Computed values

Task: estimate the HSE06 with spin-orbit coupling where it matters, at 300 K result for Ag2CdGeTe2Se2 (space group C2).
Answer: conduction-band DOS effective mass from HSE06 0.10 m0

Task: estimate the r²SCAN result for FeNiAs<sub>6</sub> (space group No. 12).
Answer: formation energy per atom -0.20 eV atom⁻¹

Task: estimate the r2SCAN+rVV10 result for Cs2HgSiTe4 (space group Fddd).
Answer: shear modulus 6 GPa and Young's modulus E 16 GPa

Task: estimate the Boltzmann equation in r2SCAN result for marcasite-type RuTe<sub>2</sub> (temperature: 300).
Answer: κ<sub>l</sub>,avg (300 K, phonon BTE, r2SCAN) 23.38 W/(m·K), minimum principal component of κ<sub>ph</sub>(300 K) from the BTE at the r²SCAN level 21.11 W/(m·K), ratio of maximum to minimum directional lattice thermal conductivity at 300 K from the Boltzmann transport equation with the r2SCAN functional 1.25, r2SCAN BTE mode-averaged phonon linewidth normalized by frequency at 300 K 0.20 % and fraction of the phonon thermal conductivity carried by interband tunneling at 300 K (r2SCAN BTE) 0.17 %